With r²SCAN, we obtain for Fr2CaH4 (francium calcium hydride) (space group I4/mmm) (at 300 kelvin) a lattice thermal conductivity of 2.5 W/(m K), an isotopically pure lattice thermal conductivity of 2.5 W/(m K), a lattice thermal conductivity in 100 nm grains of 1.8 W/(m K), a lattice thermal diffusivity of 2.1 mm²/s, an isochoric heat capacity of 1.18 MJ/(m³ K) and a heat capacity weighted anharmonic linewidth percent of frequency of 6.9.
With r²SCAN, we obtain for ordered ZnSn0.5Si0.5N2 (space group I-4) (at 300 kelvin) a frequency below which heat is carried (50%) of 74 cm-1 and a frequency below which heat is carried (90%) of 118 cm-1.
With r²SCAN, we obtain for the iron 2p core state in B2 CoFe (space group Pm-3m) (reference: LaFePO, in space group 129) a binding energy from the Fermi level of 707.96 eV, a binding energy shift of 1.16 eV, an initial state part of the shift of 1.05 eV and a screening part of the shift of 0.11 eV.
Calculations on SrCa8As6 (strontium calcium arsenide) (space group R-3) with r2SCAN+rVV10 and r2SCAN yield a strongest infrared line of 218 cm-1, a strongest infrared line's intensity of 1960 km/mol, a total infrared intensity of 4539 km/mol and a highest polar longitudinal frequency of 264 cm-1.
With HSE06 + SOC, we obtain for PtS2 (platinum sulfide) (space group R-3m) a undoped Seebeck coefficient with scattering by density of states (900 K) of -699 μV/K.
Calculations on ZnMnSn2O6 (zinc manganese tin oxide) (space group R3) (at 600 kelvin) with r2SCAN+U yield a lattice thermal conductivity within one 100 nm grain (a) of 2.7 W/(m K), a lattice thermal conductivity within one 100 nm grain (b) of 2.7 W/(m K) and a lattice thermal conductivity within one 100 nm grain (c) of 2.0 W/(m K).
Calculations on cubic Cr3B7O13Cl boracite with r2SCAN+U yield a mean phonon frequency (Cr) of 222 cm-1, a mean phonon frequency (B) of 852 cm-1, a mean phonon frequency (O) of 617 cm-1 and a mean phonon frequency (Cl) of 110 cm-1.
With r²SCAN, we obtain for CdBeO2 (cadmium beryllium oxide) (space group I-42d) (at 300 kelvin) a median free path (heat carriers) of 70 nm, a median speed (heat carriers) of 2.9 km/s and a median lifetime (heat carriers) of 19 ps.